Simulation summary

B₅As₃Sb₂(100) slab in #5, 15.7 Å thin film by HISS -> calculated VBM–CBM gap 0.95 eV